[r²SCAN] BaSrZn2SiGa in P3m1, no. 156, at the lattice parameters of BaSrZn2SiSn (remark: doubtful): free-carrier plasma energy averaged over all directions = 3.186 eV, bare in-plane plasma frequency ω_p,ab = 3.766 eV, free-carrier plasma energy in the c direction = 1.443 eV, c-axis resistivity–mean free path product = 58.56 10⁻¹⁶ Ω m²